Within PBE, orthorhombic In2Te3 (Imm2) is found to have a ΔHf of -0.31 eV/atom. In the lab, In2Te3 (cubic, F-43m) shows a formation enthalpy of -191.6 kJ/mol (298 K).
zinc-blende ZnS (F-43m) was studied in SCAN, where its ΔHf equals -0.95 eV/atom. Measurements on ZnS (F-43m) find a formation enthalpy of -49.2 kcal/mol (zinc blende, 298 K).
orthorhombic CsErZnTe3 (Cmcm) was studied in LDA, where its ΔHf equals -1.08 eV/atom.
TlSe-type TlInSe2 was studied in RPBE, where its ΔHf equals -0.52 eV/atom.
Within vdW-DF2, perovskite PrScO3 is found to have a ΔHf of -3.82 eV/atom.
Within r²SCAN-L, CsCl-type CsBr is found to have a ΔHf of -1.96 eV/atom. In the lab, it shows a formation enthalpy of -97.5 kcal/mol (single crystal, 298 K).
tetragonal KO2 was studied in PBE0, where its ΔHf equals -0.83 eV/atom. As measured, it has a formation enthalpy of -284.93 kJ/mol (298 K).
Within r²SCANh, pyromorphite (Pb5(PO4)3Cl) is found to have a ΔHf of -2.05 eV/atom.